* LaCu3Al2 (P6/mmm): vdW-DF-cx (remark: doubtful) N(E) within ~0.2 eV of E_F 0.430 states/eV per atom